Simulation summary

At the HSE06 level, Al1 I4 Li1 (space group I$\bar{4}$) shows a calculated band gap of 4.56 eV.
According to PBEsol, F3 K1 Sn1 (space group R3c) has a heat of formation of -2.48 eV per atom.
At the r2SCANh level, Al2 Li2 S6 Si1 (space group C2) shows a net magnetization of 0.00 μ_B/atom.
At the anisotropic Eliashberg theory in r2SCAN level, Hf3 Pd1 Ru2 (space group P$\bar{3}$m1) shows an anisotropic Migdal–Eliashberg critical temperature T$_{c}$ calculated with r²SCAN of 1.1 K.